Computed values

anatase hafnium oxide (001) surface (space group I4_1/amd), 13.2-Å-thick slab
functional: PBE
nearest-neighbor distance averaged over all atoms: 2.079 Å
film thickness t from the outermost nuclear positions: 11.62 Å
shortest interatomic distance: 2.072 Å

quaternary Heusler CoFeVSi
functional: PBE
N(E) within ~0.4 eV of E_F: 0.635 states/eV per atom
spin polarization near the Fermi level: 68.01 %
maximum local spin moment: 1.064 μB